DFT results

- hydroxylated (-111) surface of monoclinic HfO<sub>2</sub>, bearing 2.3 terminal and 2.3 bridging OH groups per square nanometre, reaction O-SiH2(NHtBu)* + H2O → O-SiH2(OH)* + tBuNH2 (co-reactant's ligand exchange; following O-H* + SiH2(NHtBu)2 → O-SiH2(NHtBu)* + tBuNH2; the grafted Si is bonded to two O of the surface), 1.31 nm² supercell: r2SCAN+rVV10 ΔE<sub>ZPE</sub> of the intrinsic activation barrier (adsorbed state → TS) -0.04 eV, ZPE(TS) − ZPE(separated reactants) 0.09 eV, ΔZPE_ads before reaction 0.12 eV